First-principles data

With PBEsol, we obtain for Cd₃S₃SeSn (No. 123) a bulk modulus B_0 of 75 GPa.
With SevenNet-l3i5 (machine-learned potential), we obtain for Hf₄Sn₅Zn₂ (No. 10) a bulk modulus B_0 of 76 GPa.
Calculations on AsLaPd₆ (No. 123) with r2SCAN yield a bulk modulus B_0 of 134 GPa.
Calculations on Ba₂MnO₆U (No. 225) with SOGGA11 (remark: doubtful: the cell is unstable against strain in DFT) yield a bulk modulus B_0 of 74 GPa.
Calculations on As₃Ge₂PZn₂ (No. 5) with SevenNet-l3i5 (machine-learned potential) yield a bulk modulus B_0 of 65 GPa.
Calculations on Na5HCl4 (I4/mmm) with PBEsol yield a bulk modulus B_0 of 25 GPa.
Calculations on aluminum selenide (No. 109) with PET-OMAD-S (machine-learned potential) yield a bulk modulus B_0 of 26 GPa.
Calculations on As₂Ir₂O₇ (No. 227) with MACE-MPA-0 (machine-learned potential) yield a bulk modulus B_0 of 173 GPa.
Calculations on GdGePt₃ (No. 99) with PET-OMat-S (machine-learned potential) yield a bulk modulus B_0 of 126 GPa.
Calculations on CoNi5 (P-62m) with PBEsol yield a bulk modulus B_0 of 232 GPa.
With PBEsol, we obtain for LiNbO3 (R-3c) (on the lattice of LiUO3) a bulk modulus B_0 of 54 GPa. In the lab, unstrained LiNbO3 (R3c) shows a bulk modulus of 112 GPa.
With PET-OMat-S (machine-learned potential), we obtain for Ge₂Mg₂S₃Se (No. 166) a bulk modulus B_0 of 65 GPa.
With MACE-MPA-0 (machine-learned potential), we obtain for Ca₃OZn (No. 221) a bulk modulus B_0 of 45 GPa.
With MACE-MPA-0 (machine-learned potential), we obtain for BaCa2Cu2Al2 (R-3m) (remark: doubtful: it relaxed to a cell whose proportions differ from the given one's by over 8%) a bulk modulus B_0 of 28 GPa.
Calculations on N₂Sn₂TiY₃ (No. 156) with r2SCAN yield a bulk modulus B_0 of 108 GPa.
With MACE-MPA-0 (machine-learned potential), we obtain for CrMg₃O₆ (No. 146) (on the lattice of Mg3MoO6) a bulk modulus B_0 of 102 GPa.
With HISS, we obtain for InLi₇ (No. 2) a bulk modulus B_0 of 18 GPa.
With PET-OMAD-S (machine-learned potential), we obtain for Cd₇STe₆ (No. 160) a bulk modulus B_0 of 41 GPa.
Calculations on CsSScSe (No. 160) with HSE06 yield a bulk modulus B_0 of 45 GPa.
With rVV10, we obtain for C₃H₅NTe₂ (No. 2) a bulk modulus B_0 of 12 GPa.
Calculations on In₄NiPd₅ (No. 12) (on the lattice of NiAu5In4) with r2SCAN yield a bulk modulus B_0 of 65 GPa.
With r2SCAN, we obtain for AlCaCu₂ (No. 166) a bulk modulus B_0 of 62 GPa.
Calculations on AgFSrTe (No. 129) with PBEsol yield a bulk modulus B_0 of 54 GPa.
Calculations on Sc4PtAu2Ga (R-3m) with r2SCAN yield a bulk modulus B_0 of 114 GPa.